Crystal & Symmetry & Functional & E_form [eV/atom] \\
\hline
C30H22N4O8 & P-1 & r2SCAN+rVV10 & -0.25 \\